Relaxed structures from a DFT study of a regular N atom near the interface of Si3N4 on Si(001)

They can include metastable forms and reference structures, such as a clean host or a free molecule. Learned potentials proposed many of the starting structures, and made any amorphous part.

A reaction's end (H19N72Si163, charge +1), relaxed in r2SCAN:
254
Lattice="11.5491 0 0 0 11.5491 0 0.5542 0.4135 28.1478" pbc="T T T"
N 6.851 3.558 0.023
Si 6.582 8.942 0.033
N 11.406 5.034 0.075
N 6.58 10.631 0.129
H 0.187 5.961 0.315
H 10.693 11.383 0.315
N 4.035 3.937 0.46
N 4.185 0.232 0.569
Si 9.913 4.633 0.958
Si 9.739 8.49 0.952
Si 9.332 0.65 1.115
Si 2.479 3.46 1.135
Si 5.635 3.815 1.214
Si 2.59 11.519 1.246
Si 2.824 7.729 1.319
Si 5.663 11.415 1.417
Si 5.22 7.838 1.539
Si 9.91 2.547 2.326
Si 2.13 5.671 2.341
Si 9.777 6.439 2.385
Si 5.883 5.818 2.512
Si 9.595 10.197 2.509
Si 5.976 1.933 2.583
Si 2.168 9.64 2.576
Si 2.252 1.812 2.696
Si 5.703 9.679 2.93
Si 0.192 6.077 3.702
Si 0.195 2.168 3.808
Si 7.976 2.21 3.799
Si 7.868 6.074 3.774
Si 0.101 9.918 3.773
Si 3.964 5.783 3.891
Si 7.794 9.854 3.981
Si 4.125 1.94 4.06
Si 3.833 9.741 4.23
Si 0.178 4.135 5.122
Si 0.159 7.947 5.144
Si 0.151 0.245 5.213
Si 7.907 4.13 5.161
Si 7.881 0.282 5.251
Si 4.035 3.94 5.306
Si 3.94 7.707 5.326
Si 7.843 7.893 5.262
Si 3.994 0.132 5.498
Si 9.823 4.077 6.532
Si 9.798 0.192 6.619
Si 2.056 4.048 6.574
Si 5.995 4.055 6.585
Si 5.916 7.849 6.613
Si 2.012 7.864 6.619
Si 9.805 7.873 6.562
Si 2.006 0.217 6.698
Si 5.995 0.197 6.7
Si 9.804 2.167 7.928
Si 9.808 5.965 7.949
Si 2.03 2.168 7.994
Si 5.967 2.161 7.991
Si 2.043 5.949 7.967
Si 5.951 5.95 7.98
Si 2.058 9.781 7.983
Si 5.96 9.766 7.986
Si 9.798 9.778 7.963
Si 3.998 2.167 9.303
Si 7.901 2.161 9.325
Si 11.705 5.944 9.348
Si 3.993 5.972 9.3
Si 7.878 5.959 9.321
Si 7.875 9.748 9.348
Si 4.008 9.785 9.315
Si 11.679 2.162 9.357
Si 11.709 9.755 9.361
Si 4.009 0.196 10.601
Si 7.885 0.193 10.607
Si 11.709 0.185 10.631
Si 3.989 4.081 10.688
Si 7.874 4.077 10.722
Si 7.864 7.828 10.748
Si 4.004 7.859 10.71
Si 11.709 4.071 10.75
Si 11.72 7.827 10.756
Si 5.943 0.231 11.925
Si 2.097 0.212 11.962
Si 5.907 4.093 12.046
Si 9.792 11.678 11.969
Si 2.104 4.086 12.104
Si 9.791 4.078 12.097
Si 2.111 7.839 12.131
Si 5.91 7.836 12.106
Si 9.79 7.79 12.113
Si 5.878 2.133 13.314
Si 9.802 2.064 13.268
Si 2.068 9.863 13.335
Si 5.972 9.877 13.279
Si 2.141 2.108 13.356
Si 9.792 9.764 13.356
Si 2.136 5.937 13.607
Si 5.876 5.918 13.563
Si 9.798 5.923 13.597
Si 7.85 2.022 14.529
Si 11.723 2.024 14.594
Si 4.043 10.026 14.572
Si 7.86 9.742 14.676
Si 11.702 9.781 14.716
Si 4.023 2.195 14.791
Si 7.806 5.848 14.92
Si 11.758 5.927 14.99
Si 4.023 5.928 15.117
Si 7.849 11.72 15.922
Si 4.122 8.222 15.97
Si 11.64 11.726 16.022
Si 4.014 0.282 16.126
Si 7.871 3.744 16.075
Si 11.72 3.792 16.095
Si 7.769 7.869 16.143
Si 11.838 7.979 16.246
Si 3.999 3.805 16.571
H 9.608 9.789 17.137
Si 9.682 0.68 17.285
Si 9.802 3.153 17.278
Si 9.738 8.299 17.305
Si 2.36 8.675 17.392
Si 6.03 11.697 17.386
Si 1.993 11.784 17.396
Si 5.908 8.53 17.461
Si 6.179 3.216 17.637
Si 1.814 3.305 17.725
N 6.073 10.13 18.183
N 2.113 10.242 18.254
N 6.289 1.548 18.45
N 1.631 1.637 18.478
N 2.776 7.426 18.542
N 5.664 7.367 18.73
H 6.39 6.658 18.787
N 9.817 3.994 18.871
N 6.663 4.331 18.94
N 1.347 4.52 18.936
H 11.584 7.168 18.9
H 6.81 10.093 18.898
N 4.03 5.089 19.432
Si 4.189 6.823 19.394
N 11.133 9.886 19.44
Si 9.93 11.153 19.4
Si 1.359 7.32 19.532
Si 9.826 8.709 19.61
Si 8.239 4.062 19.664
Si 11.343 4.243 19.754
Si 1.248 10.141 19.783
Si 0.789 1.362 20.044
N 8.752 10.073 20.123
N 10.676 0.864 20.232
Si 6.432 1.68 20.206
Si 5.384 4.295 20.181
Si 2.482 4.883 20.257
H 10.055 1.649 20.395
N 1.636 8.724 20.543
N 7.84 2.612 20.609
N 5.119 2.698 20.692
N 0.517 2.919 20.655
N 1.759 6.324 20.812
N 1.599 11.527 20.799
H 4.023 10.233 20.851
N 9.308 7.756 20.988
H 6.137 8.642 21.047
N 8.404 5.042 21.082
N 4.176 7.163 21.173
N 10.965 5.06 21.268
N 6.009 0.554 21.498
Si 2.599 7.717 21.508
H 6.524 5.789 21.597
Si 8.357 9.211 21.593
N 5.795 5.09 21.665
Si 9.607 6.141 21.672
N 6.633 9.205 21.738
N 3.1 4.362 21.809
N 4.004 10.38 21.863
Si 11.261 3.478 22.04
Si 8.309 3.583 21.987
Si 4.9 1.789 22.142
Si 4.296 5.694 22.202
Si 2.671 11.46 22.204
Si 5.713 10.564 22.274
N 3.187 1.561 22.358
N 9.795 2.774 22.385
H 11.61 8.732 22.441
Si 2.514 3.091 22.827
H 11.039 11.568 22.792
N 11.322 7.963 23.037
N 2.432 8.056 23.098
N 0.828 3.016 23.217
N 8.975 9.536 23.233
N 9.301 6.408 23.411
N 7.998 3.802 23.705
N 8.235 0.935 23.849
N 5.458 2.031 23.804
Si 9.828 8.074 23.805
N 2.121 10.816 23.785
N 10.911 11.518 23.803
Si 9.111 2.41 23.9
N 4.226 5.935 23.91
Si 1.122 7.397 23.898
N 6.059 10.818 23.991
N 1.367 5.757 24.067
H 4.458 7.909 24.236
Si 9.246 11.08 24.167
Si 2.686 9.221 24.295
Si 6.598 0.874 24.424
N 3.091 3.511 24.37
H 0.599 5.246 24.491
Si 8.398 5.321 24.467
Si 2.834 5.185 24.733
N 4.318 8.809 24.687
Si 0.832 11.521 24.738
Si 11.983 2.719 24.837
N 7.051 6.298 24.877
Si 5.503 5.634 25.009
N 10.273 2.487 25.086
Si 4.485 2.792 25.053
N 1.429 8.379 25.306
Si 5.567 9.768 25.272
N 1.299 1.459 25.532
N 10.106 8.385 25.539
N 5.25 4.133 25.787
N 11.948 4.064 25.898
N 8.855 10.854 25.867
N 9.119 4.88 26.007
N 11.952 10.651 26.102
N 6.589 0.994 26.176
Si 10.308 3.715 26.248
Si 11.674 8.97 26.209
N 3.946 1.723 26.3
N 7.006 8.844 26.272
Si 8.836 9.23 26.338
Si 6.776 7.078 26.429
N 2.818 5.323 26.478
N 4.77 10.567 26.524
N 5.202 6.517 26.564
Si 2.331 1.711 26.915
Si 5.051 0.626 26.99
H 4.07 10.016 27.001
Si 7.998 11.928 27.023
Si 1.421 4.56 27.147
Si 4.448 5.06 27.061
H 10.266 3.271 27.642
Si 8.579 5.097 27.665
N 7.799 6.6 27.68
Si 0.686 10.89 27.737
N 8.975 1.371 27.933
N 2.06 3.159 27.927
H 8.412 7.323 28.045
H 2.999 8.334 28.036
N 8.876 9.007 28.047
N 11.662 9.199 28.006
N 2.117 11.843 27.967
H 7.71 2.999 28.073

A reaction's end (H19N72Si163, charge +1), relaxed in r2SCAN:
254
Lattice="11.5491 0 0 0 11.5491 0 0.5542 0.4135 28.1478" pbc="T T T"
N 6.865 3.543 0.029
H 7.798 6.886 0.001
N 11.403 5.028 0.083
Si 6.58 8.968 0.077
N 6.557 10.655 0.149
H 0.147 5.97 0.312
N 4.043 3.946 0.462
N 4.154 0.22 0.569
Si 9.74 0.452 0.839
Si 9.928 4.561 0.976
Si 9.742 8.461 0.987
Si 2.485 3.464 1.142
Si 5.643 3.813 1.217
Si 2.545 11.519 1.239
Si 2.812 7.729 1.322
Si 5.627 11.431 1.442
Si 5.209 7.837 1.547
Si 9.969 2.381 2.232
Si 2.129 5.667 2.343
Si 9.776 6.385 2.381
Si 5.891 5.815 2.515
Si 9.636 10.197 2.497
Si 5.987 1.936 2.588
Si 2.163 9.638 2.577
Si 2.262 1.809 2.7
Si 5.715 9.68 2.939
Si 8.034 2.167 3.734
Si 0.191 6.059 3.706
Si 0.203 2.153 3.797
Si 7.877 6.056 3.778
Si 0.106 9.887 3.779
Si 3.967 5.777 3.889
Si 7.824 9.852 3.962
Si 4.136 1.934 4.059
Si 3.835 9.734 4.227
Si 0.183 4.114 5.117
Si 7.929 4.084 5.123
Si 0.166 7.928 5.149
Si 0.165 0.229 5.202
Si 7.893 0.274 5.233
Si 7.853 7.889 5.249
Si 4.044 3.932 5.304
Si 3.946 7.701 5.324
Si 4.004 0.124 5.497
Si 9.828 4.063 6.522
Si 9.808 0.183 6.607
Si 2.062 4.036 6.569
Si 6.018 4.034 6.563
Si 2.019 7.848 6.62
Si 5.928 7.84 6.604
Si 9.809 7.862 6.56
Si 2.013 0.205 6.694
Si 6.01 0.188 6.689
Si 9.81 2.155 7.921
Si 9.81 5.952 7.942
Si 5.975 2.15 7.983
Si 2.037 2.157 7.99
Si 2.051 5.934 7.966
Si 5.965 5.933 7.963
Si 2.065 9.77 7.98
Si 5.969 9.758 7.978
Si 9.804 9.771 7.957
Si 4.006 2.157 9.297
Si 7.907 2.152 9.32
Si 7.884 5.95 9.316
Si 11.708 5.934 9.342
Si 4.006 5.959 9.289
Si 7.881 9.741 9.343
Si 4.017 9.776 9.309
Si 11.684 2.153 9.352
Si 11.714 9.747 9.356
Si 4.014 0.187 10.596
Si 7.888 0.185 10.604
Si 11.713 0.178 10.628
Si 3.996 4.072 10.683
Si 7.878 4.068 10.718
Si 11.712 4.063 10.745
Si 4.012 7.848 10.701
Si 7.869 7.82 10.742
Si 11.724 7.819 10.75
Si 5.947 0.224 11.923
Si 2.101 0.205 11.958
Si 5.911 4.086 12.044
Si 9.795 11.672 11.968
Si 2.108 4.081 12.098
Si 9.794 4.072 12.094
Si 2.116 7.832 12.122
Si 5.914 7.83 12.102
Si 9.793 7.784 12.109
Si 5.879 2.127 13.313
Si 9.803 2.059 13.267
Si 2.071 9.856 13.33
Si 5.973 9.871 13.278
Si 2.143 2.103 13.352
Si 9.793 9.758 13.355
Si 2.138 5.932 13.601
Si 5.878 5.913 13.56
Si 9.8 5.919 13.595
Si 7.851 2.018 14.528
Si 11.725 2.022 14.593
Si 4.043 10.021 14.572
Si 7.86 9.738 14.676
Si 11.706 9.778 14.713
Si 4.022 2.191 14.789
Si 7.808 5.846 14.919
Si 11.761 5.924 14.986
Si 4.023 5.926 15.114
Si 7.847 11.718 15.923
Si 4.119 8.22 15.975
Si 11.642 11.723 16.02
Si 4.01 0.279 16.126
Si 7.868 3.742 16.073
Si 11.719 3.791 16.095
Si 7.765 7.866 16.145
Si 11.841 7.977 16.244
Si 3.996 3.805 16.567
H 9.612 9.787 17.139
Si 9.682 0.679 17.28
Si 9.799 3.152 17.276
Si 9.739 8.296 17.298
Si 2.357 8.68 17.398
Si 6.025 11.698 17.385
Si 1.991 11.785 17.4
Si 5.906 8.531 17.467
Si 6.172 3.218 17.635
Si 1.812 3.308 17.728
N 6.069 10.132 18.185
N 2.11 10.246 18.266
N 6.28 1.55 18.451
N 1.627 1.638 18.484
N 2.771 7.437 18.557
N 5.662 7.378 18.748
H 6.38 6.659 18.793
N 9.812 3.996 18.87
N 6.656 4.334 18.942
N 1.344 4.526 18.94
H 11.58 7.181 18.913
H 6.811 10.096 18.895
N 4.025 5.103 19.441
Si 4.184 6.836 19.407
N 11.131 9.888 19.45
Si 9.926 11.153 19.394
Si 1.355 7.332 19.545
Si 9.829 8.705 19.601
Si 8.233 4.063 19.661
Si 11.338 4.247 19.751
Si 1.245 10.147 19.794
Si 0.781 1.365 20.045
N 8.744 10.067 20.111
N 10.667 0.862 20.236
Si 6.422 1.685 20.203
Si 5.38 4.304 20.183
Si 2.477 4.894 20.262
H 10.047 1.652 20.381
N 7.834 2.612 20.608
N 1.63 8.732 20.562
N 5.114 2.706 20.697
N 0.507 2.922 20.653
N 1.75 6.331 20.824
N 1.59 11.535 20.816
H 3.991 10.223 20.883
N 9.301 7.753 20.982
N 8.396 5.041 21.083
H 6.102 8.64 21.051
N 4.164 7.176 21.188
N 10.958 5.065 21.266
N 6.002 0.563 21.503
Si 2.584 7.721 21.531
H 6.525 5.794 21.602
Si 8.335 9.193 21.563
N 5.791 5.099 21.668
Si 9.599 6.139 21.67
N 6.614 9.207 21.728
N 3.097 4.376 21.815
N 3.991 10.396 21.89
Si 11.256 3.485 22.037
Si 8.303 3.58 21.984
Si 4.893 1.8 22.147
Si 4.294 5.704 22.208
Si 2.658 11.48 22.224
Si 5.705 10.572 22.273
N 3.182 1.577 22.369
N 9.792 2.772 22.38
H 11.602 8.749 22.449
Si 2.512 3.11 22.833
H 11.07 11.566 22.767
N 11.319 7.988 23.056
N 2.42 8.081 23.119
N 0.827 3.04 23.213
N 8.949 9.526 23.214
N 9.296 6.41 23.411
N 7.997 3.797 23.705
N 8.231 0.931 23.845
N 5.451 2.04 23.813
Si 9.824 8.068 23.815
N 2.106 10.841 23.814
N 10.905 11.511 23.775
Si 9.118 2.416 23.898
N 4.224 5.95 23.915
Si 1.113 7.441 23.937
N 6.071 10.823 23.991
Si 9.237 11.069 24.046
N 1.358 5.799 24.103
H 4.454 7.926 24.214
Si 2.686 9.252 24.308
Si 6.589 0.884 24.423
N 3.082 3.531 24.378
H 0.594 5.282 24.529
Si 8.396 5.317 24.473
Si 2.83 5.209 24.745
N 4.319 8.82 24.68
Si 11.995 2.742 24.835
Si 0.806 11.537 24.768
N 7.053 6.301 24.882
Si 5.5 5.645 25.014
N 10.285 2.487 25.076
Si 4.472 2.805 25.065
N 1.421 8.457 25.332
Si 5.563 9.776 25.268
N 1.299 1.477 25.527
N 10.11 8.382 25.549
N 5.245 4.146 25.793
N 11.95 4.077 25.901
N 8.954 10.851 25.878
N 9.119 4.872 26.003
N 11.805 10.737 26.147
N 6.59 0.978 26.177
Si 10.311 3.71 26.249
N 7.022 8.867 26.25
H 9.922 11.092 26.19
N 3.938 1.724 26.302
Si 11.68 9.03 26.27
Si 6.78 7.085 26.432
Si 8.82 9.145 26.366
N 2.819 5.346 26.486
N 4.763 10.564 26.521
N 5.203 6.535 26.564
Si 2.317 1.716 26.931
Si 5.029 0.621 27.001
H 4.063 10.011 26.997
Si 7.964 0.437 27.095
Si 4.447 5.077 27.071
Si 1.423 4.574 27.155
H 10.261 3.25 27.633
Si 8.598 5.085 27.673
N 7.818 6.594 27.662
Si 12.02 11.075 27.848
N 9.1 1.3 27.876
N 2.069 3.176 27.925
H 2.995 8.33 28.036
N 11.625 9.247 28.03
N 2.056 11.868 27.972
H 7.758 2.992 28.136
N 8.862 9.023 28.07

A reaction's end (H19N72Si163, charge +1), relaxed in HSE06:
254
Lattice="11.5491 0 0 0 11.5491 0 0.5542 0.4135 28.1478" pbc="T T T"
N 6.858 3.557 0.029
Si 6.576 8.933 0.022
N 11.416 5.01 0.095
N 6.573 10.621 0.128
H 0.178 5.949 0.31
H 10.695 11.37 0.332
N 4.042 3.943 0.462
N 4.184 0.231 0.569
Si 9.737 8.489 0.941
Si 9.915 4.623 0.96
Si 9.31 0.646 1.132
Si 2.49 3.461 1.134
Si 5.639 3.815 1.214
Si 2.59 11.518 1.243
Si 2.828 7.726 1.341
Si 5.658 11.406 1.415
Si 5.222 7.834 1.548
Si 9.905 2.544 2.333
Si 2.134 5.663 2.346
Si 9.781 6.436 2.382
Si 5.886 5.814 2.516
Si 9.595 10.189 2.509
Si 5.974 1.928 2.581
Si 2.174 9.643 2.584
Si 2.255 1.811 2.695
Si 5.703 9.676 2.933
Si 0.195 6.073 3.703
Si 0.197 2.165 3.807
Si 7.972 2.206 3.802
Si 7.873 6.071 3.775
Si 0.103 9.916 3.775
Si 3.967 5.78 3.893
Si 7.794 9.851 3.983
Si 4.127 1.938 4.062
Si 3.836 9.743 4.237
Si 0.178 4.132 5.123
Si 0.16 7.944 5.144
Si 0.151 0.244 5.213
Si 7.907 4.128 5.163
Si 7.883 0.278 5.252
Si 4.037 3.938 5.308
Si 3.942 7.705 5.325
Si 7.844 7.89 5.263
Si 3.996 0.134 5.503
Si 9.824 4.073 6.533
Si 9.799 0.19 6.621
Si 2.057 4.046 6.574
Si 5.996 4.054 6.587
Si 5.917 7.847 6.613
Si 2.014 7.862 6.619
Si 9.807 7.87 6.563
Si 2.006 0.217 6.7
Si 5.998 0.196 6.702
Si 9.805 2.164 7.929
Si 9.808 5.962 7.95
Si 2.03 2.168 7.995
Si 5.969 2.16 7.993
Si 2.043 5.948 7.967
Si 5.952 5.949 7.982
Si 2.059 9.78 7.983
Si 5.962 9.764 7.987
Si 9.799 9.776 7.964
Si 3.999 2.165 9.304
Si 7.902 2.161 9.327
Si 11.705 5.943 9.349
Si 3.994 5.972 9.3
Si 7.88 5.958 9.321
Si 7.876 9.746 9.349
Si 4.009 9.783 9.315
Si 11.68 2.161 9.359
Si 11.71 9.753 9.361
Si 4.01 0.195 10.601
Si 7.886 0.191 10.607
Si 11.71 0.184 10.631
Si 3.991 4.081 10.688
Si 7.875 4.076 10.723
Si 7.865 7.826 10.749
Si 4.005 7.858 10.711
Si 11.71 4.07 10.75
Si 11.721 7.826 10.757
Si 5.945 0.229 11.925
Si 2.098 0.211 11.961
Si 5.909 4.092 12.047
Si 9.793 11.678 11.97
Si 2.105 4.086 12.103
Si 9.792 4.079 12.097
Si 2.112 7.838 12.132
Si 5.911 7.834 12.107
Si 9.79 7.789 12.114
Si 5.88 2.131 13.314
Si 9.803 2.064 13.268
Si 2.068 9.863 13.334
Si 5.974 9.877 13.279
Si 2.142 2.107 13.355
Si 9.792 9.765 13.356
Si 2.137 5.935 13.606
Si 5.878 5.916 13.564
Si 9.798 5.923 13.599
Si 7.852 2.024 14.529
Si 11.724 2.025 14.593
Si 4.043 10.025 14.57
Si 7.86 9.743 14.679
Si 11.703 9.782 14.714
Si 4.024 2.192 14.789
Si 7.809 5.848 14.924
Si 11.759 5.927 14.989
Si 4.023 5.921 15.116
Si 7.851 11.724 15.923
Si 4.12 8.219 15.965
Si 11.643 11.727 16.018
Si 4.016 0.28 16.125
Si 7.87 3.741 16.078
Si 11.72 3.791 16.096
Si 7.773 7.872 16.145
Si 11.839 7.981 16.244
Si 3.999 3.8 16.57
H 9.617 9.808 17.129
Si 9.688 0.68 17.279
Si 9.802 3.149 17.28
Si 9.744 8.316 17.302
Si 2.36 8.678 17.388
Si 6.032 11.699 17.386
Si 1.995 11.784 17.392
Si 5.905 8.531 17.456
Si 6.176 3.208 17.643
Si 1.813 3.301 17.726
N 6.081 10.13 18.171
N 2.115 10.242 18.247
N 6.286 1.548 18.454
N 1.633 1.636 18.473
N 2.774 7.425 18.535
N 5.652 7.368 18.721
H 6.38 6.664 18.785
N 9.816 3.987 18.871
N 6.66 4.325 18.941
N 1.345 4.514 18.937
H 11.586 7.18 18.881
H 6.818 10.091 18.883
N 4.027 5.087 19.428
Si 4.182 6.82 19.391
N 11.144 9.881 19.431
Si 9.945 11.148 19.39
Si 1.36 7.322 19.522
Si 9.836 8.709 19.61
Si 8.237 4.059 19.665
Si 11.342 4.236 19.753
Si 1.256 10.141 19.776
Si 0.797 1.359 20.036
N 8.771 10.071 20.12
N 10.689 0.86 20.218
Si 6.429 1.69 20.209
Si 5.382 4.294 20.182
Si 2.48 4.885 20.253
H 10.07 1.641 20.397
N 1.641 8.722 20.535
N 7.837 2.619 20.613
N 5.117 2.7 20.698
N 0.519 2.915 20.654
N 1.754 6.324 20.804
N 1.61 11.527 20.791
H 4.023 10.227 20.866
N 9.316 7.76 20.989
N 8.405 5.045 21.079
H 6.147 8.654 21.052
N 4.169 7.159 21.167
N 10.962 5.053 21.266
N 6.011 0.565 21.503
Si 2.594 7.712 21.503
H 6.527 5.783 21.592
Si 8.369 9.217 21.59
N 5.792 5.093 21.659
Si 9.609 6.142 21.673
N 6.645 9.224 21.732
N 3.099 4.365 21.804
N 4.012 10.391 21.872
Si 11.262 3.475 22.038
Si 8.316 3.587 21.986
Si 4.9 1.79 22.148
Si 4.292 5.691 22.195
Si 2.674 11.466 22.202
Si 5.72 10.575 22.277
N 3.188 1.565 22.358
N 9.796 2.769 22.38
H 11.613 8.704 22.428
Si 2.514 3.095 22.823
H 11.033 11.576 22.801
N 11.323 7.947 23.034
N 2.429 8.057 23.092
N 0.83 3.025 23.216
N 8.985 9.541 23.229
N 9.292 6.414 23.409
N 8.011 3.804 23.701
N 5.458 2.027 23.809
Si 9.829 8.076 23.798
N 2.113 10.824 23.777
N 10.906 11.528 23.811
N 8.237 0.939 23.862
Si 9.118 2.412 23.899
N 4.227 5.933 23.906
Si 1.125 7.396 23.9
N 6.066 10.817 23.994
N 1.375 5.758 24.082
H 4.443 7.916 24.247
Si 9.246 11.081 24.172
Si 2.678 9.231 24.284
Si 6.6 0.873 24.43
N 3.091 3.507 24.369
H 0.613 5.249 24.515
Si 8.401 5.322 24.466
Si 2.843 5.18 24.736
N 4.308 8.822 24.685
Si 0.83 11.529 24.737
Si 11.992 2.727 24.837
N 7.05 6.288 24.883
Si 5.5 5.631 25.007
N 10.283 2.502 25.08
Si 4.483 2.786 25.055
N 1.423 8.393 25.295
Si 5.566 9.769 25.272
N 1.302 1.463 25.532
N 10.104 8.393 25.531
N 5.242 4.133 25.784
N 11.954 4.066 25.904
N 8.846 10.85 25.868
N 9.124 4.887 26.006
N 11.951 10.66 26.101
N 6.588 0.99 26.18
Si 10.313 3.722 26.248
Si 11.668 8.982 26.199
N 3.948 1.715 26.299
N 7.003 8.839 26.273
Si 8.832 9.227 26.335
Si 6.775 7.07 26.429
N 2.821 5.318 26.482
N 4.778 10.561 26.531
N 5.2 6.512 26.557
Si 2.336 1.707 26.916
Si 5.053 0.62 26.993
H 4.063 10.016 26.99
Si 7.993 11.92 27.027
Si 4.449 5.055 27.06
Si 1.429 4.551 27.154
H 10.253 3.264 27.64
Si 8.58 5.097 27.663
N 7.793 6.597 27.684
Si 0.68 10.894 27.737
N 8.971 1.356 27.942
N 2.075 3.154 27.93
H 8.407 7.323 28.039
N 8.871 9 28.041
N 11.655 9.203 27.994
N 2.114 11.842 27.969
H 7.716 3 28.081
H 3.002 8.332 28.059
